An O atom (bonded to 1 In, 1 Ga and 1 Zn at 1.81 to 2.18 Å) in a-InGaZnO4 (cooling rate 3 K/ps) (no defects, quench #2) was studied in HSE06 on r2SCAN geometries (remark: such values missed their lab check; a learned potential made the glass; the sign means little, as η is near 1), where its ¹⁷O QCC (C_Q) equals 3.27 MHz.